First-principles data

HSE06 predicts that CuV2O6 (copper metavanadate) (P-1) has a computed energy gap of 3.50 eV.

the RPA on the rivals' mixture (on r2SCAN's orbitals) gives Pb2HfZrO6 (Cm) a RPA energy relative to competing phases of 11 meV/atom.

RPBE gives the (001) surface plane of In2BiTe3 (Immm) (remark: relaxed again to a volume 10% larger than its try's) a H adsorption energy minus OH adsorption energy (RPBE) of 0.31 eV.

r2SCAN predicts that AlGaAg2O4 (P-3m1) has an interband spacing to the next-higher band at the electron band edge of 2.04 eV, a minimum VB1–VB2 splitting over states near the VBM of 0.00 eV, a hole effective mass in the lightest direction of 1.82 m_e, a mh* along the heaviest direction of 3.20 m_e, a splitting between the spin-up and spin-down valence band maxima of 0.00 eV and a VB1–VB2 splitting at the VBM of 0.39 eV.

r2SCAN predicts that the (0001) surface plane of InY3N2 (P63/mmc) (remark: on the Y side of (0001), nearest to Y) has a ΔE‡_diss from H2(g) (r²SCAN) of 0.14 eV and a r²SCAN transition state energy for dissociative chemisorption of H2 of 0.14 eV.

r2SCAN gives TiLu2O5 (Cmcm) a volume per atom of 14.0 Å^3/atom.

r2SCAN gives the point defect F_i in alpha-pentatantalum trisilicide a binding energy of an extra fluorine atom to the host lattice of 0.65 eV, a relaxation volume of one F interstitial of 8.8 Å3 and a M_tot(host cell + one F atom) − M_tot(host cell) of 0.00 μB.

r2SCAN predicts that the (110) surface of Ta3Al2Si4 (C2) has a surface energy γ of 2.18 J m⁻².

r2SCAN+rVV10 gives the (010) surface plane of Nb2SbO6F (Imma) (remark: a learned potential puts a cut that couldn't be used 0.26 J/m² lower; the crystal distorts in a learned potential) a semilocal EA of 5.32 eV and a depth of the valence band maximum below the vacuum level in semilocal DFT of 7.64 eV.

PBEsol predicts that the (111) surface plane of Mg2Sc6C (Fm-3m) has a surface energy γ of 1.25 J m⁻².

r2SCAN predicts that SnIn3O6 (R-3) has a compression modulus of 152 GPa.

revTPSS gives YSi3 (I4/mmm) a mass per unit volume of 4.18 g/cm3 and an electronic density of states at the Fermi level N(EF) of 0.35 per eV per atom.